Simulation summary

crystal	system	theory	remark	net number of Ni atoms deposited per unit area per cycle at 400 °C [atoms/nm²]	net number of Si atoms deposited per unit area per cycle at 400 °C [atoms/nm²]
thermal ALD of NiSi on Ni/Si-terminated NiSi(111) from Ni(CH2CHCH2)Cp, then SiHCl3, then H2	doses: 10 Pa for 2 s then 100 Pa for 10 s then 100 Pa for 10 s, with 5 s purges	a mean-field microkinetic model on r2SCAN+rVV10//rev-vdW-DF2 (worse than guessing on published processes)	this model missed its lab check; the model has no sink for the precursor's carbon, so any that stays limits growth; some by-products' volatility is assumed; self-limited growth, off the film's composition, with solid C favoured	0.51	0.26